Calculated properties

Calculations on the (1 0 0) LuZnSn₂ surface in No. 129 (8.5 Å thick film) with vdW-DF2 (remark: doubtful: it includes the strain energy of another functional's geometry) yield a surface energy of 0.56 J/m².

Calculations on the (1 1 0) Ti₂NbIn surface in No. 123 (7.1 Å thick film) with r²SCAN yield a surface energy of 1.84 J/m².

Calculations on the (1 1 1) EuPd₃ surface in No. 221 (9.5 Å thick film) with GGA-PBEsol yield a surface energy of 1.26 J/m².

Calculations on the (110) surface of HfTi4C2N3 in I4mm (6.5 Å film) with HSE06 (remark: doubtful: it includes the strain energy of another functional's geometry) yield a surface energy of 1.51 J/m².

With r²SCAN+rVV10, we obtain for the (10-10) surface of Mg6ZnIn2 in P-62m (21.0 Å film) a surface energy of 0.79 J/m².

Calculations on the (0 1 0) face of barium zincate (BaZnO₂) in No. 33 (11.0 Å thick film) with GGA-PBEsol yield a surface energy of 0.52 J/m².

Calculations on the (1 1 0) face of cerium mononitride (CeN) in No. 225 (3.5 Å thick film) with optPBE-vdW yield a surface energy of 1.34 J/m².

With LDA, we obtain for the (0 0 1) W₂Cr surface in No. 63 (6.5 Å thick film) (remark: doubtful: it includes the strain energy of another functional's geometry) a surface energy of 3.63 J/m².

Calculations on the (110) surface of Sr4Mg3Ag in P4/mmm (14.3 Å film) with LDA (remark: doubtful: it includes the strain energy of another functional's geometry) yield a surface energy of 0.70 J/m².

With r²SCAN+SOC, we obtain for the (1 0 0) Hf₃Al₂ surface in No. 136 (15.0 Å thick film) (remark: doubtful: it includes the strain energy of another functional's geometry) a surface energy of 2.15 J/m².

With HISS+SOC, we obtain for the (100) surface of RuSeTe in P21/c (12.3 Å film) (remark: doubtful: it includes the strain energy of another functional's geometry) a surface energy of 0.93 J/m².

With HSE03, we obtain for the (0001) Au₆GeBi₂ surface in No. 164 (11.6 Å thick film) (remark: doubtful: it includes the strain energy of another functional's geometry) a surface energy of 0.58 J/m².

Calculations on the (1 1 0) PtGaAl₄ surface in No. 141 (4.2 Å thick film) with r²SCAN yield a surface energy of 1.27 J/m².

Calculations on the (100) surface of Y2ScIn2 in P4/mbm (15.6 Å film) with HSE06 (remark: doubtful: it includes the strain energy of another functional's geometry) yield a surface energy of 1.42 J/m².

Calculations on the (1 0 0) Cd₂Zn₃S₄Se surface in No. 44 (3.9 Å thick film) with HSE06 yield a surface energy of 0.31 J/m².

With vdW-DF-cx, we obtain for the (0 1 0) BaWN₃ surface in No. 12 (3.9 Å thick film) (remark: doubtful: it includes the strain energy of another functional's geometry) a surface energy of 0.94 J/m².

Calculations on the (110) surface of Ru2CoNi2Al5 in P4/mmm (6.2 Å film) with r²SCAN yield a surface energy of 2.13 J/m².

Calculations on the (101) surface of Pd2Au2Al in I4/mmm (8.6 Å film) with r²SCAN+SOC (remark: doubtful: it includes the strain energy of another functional's geometry) yield a surface energy of 1.54 J/m².

With SevenNet-0 (machine-learned potential), we obtain for the (10-11) ZrGe₂O₆ surface in No. 162 (12.4 Å thick film) a surface energy of 0.96 J/m².

Calculations on the (0 0 1) Ru₃Rh₂CoAl₆ surface in No. 71 (6.3 Å thick film) with WC (remark: doubtful: it includes the strain energy of another functional's geometry) yield a surface energy of 2.56 J/m².

With r²SCAN, we obtain for the (11-20) Pt₂AgB surface in No. 160 (7.6 Å thick film) a surface energy of 1.40 J/m².

With SCAN+rVV10, we obtain for the (1 0 0) Pt₈Ge surface in No. 139 (8.3 Å thick film) (remark: doubtful: it includes the strain energy of another functional's geometry) a surface energy of 1.89 J/m².

With GGA-PBEsol, we obtain for the (10-10) ScV₂B₆ surface in No. 191 (4.5 Å thick film) a surface energy of 4.39 J/m².

Calculations on the (0 1 0) Pd₂NiTe₂ surface in No. 72 (22.5 Å thick film) with r²SCAN+rVV10 yield a surface energy of 0.42 J/m².